Simulation summary

a single Mg adatom on Pt(111) was studied in transition-state theory on r²SCAN+rVV10 (remark: this method missed its lab check on barriers; the program warned about an electronic state), where its k_hop per path along the easiest direction (T = 25 °C) equals 1.2e+10 s⁻¹, its k_hop per path along the easiest direction (T = 100 °C) equals 3.8e+10 s⁻¹ and its k_hop per path along the easiest direction (T = 250 °C) equals 1.4e+11 s⁻¹. Within transition-state theory on r²SCAN+rVV10, a titanium adatom on aluminum (100) (remark: this method missed its lab check on barriers; functionals disagree on its spin) is found to have a k_hop per path along the easiest direction (T = 25 °C) of 0.10 s⁻¹, a k_hop per path along the easiest direction (T = 100 °C) of 56 s⁻¹, a k_hop per path along the easiest direction (T = 250 °C) of 73000 s⁻¹ and a k_hop per path along the easiest direction (T = 400 °C) of 3.9e+06 s⁻¹.